DFT results

Compound & System & Theory & Remark & O Bader charge (ground state) [e] & Atoms-in-molecules (AIM) charge on O with the core vacancy present and its charge counted [e] \\
\hline
α-cristobalite SiO2(101) with 4.9 single silanols per nm² & surface O atom (bonded to Si, and to Si of the adsorbate; 0.1 Å above the adsorbate-free surface's top heavy atom) beside the adsorbed product of the step O-SiHCl2* + H2O → O-SiHCl(OH)* + HCl (earlier: SiHCl3 binds at O-H and loses Cl as HCl), coverage 0.61 per nm² & r2SCAN on r2SCAN+rVV10 geometries & the product may have lower forms & -1.63 & -0.91 \\